Ba₂InBi₂ in Cmc2₁ / r²SCAN+rVV10 / mean imaginary dielectric constant ε₂ due to interband transitions at wavelengths of 800 to 2500 nm: 7.2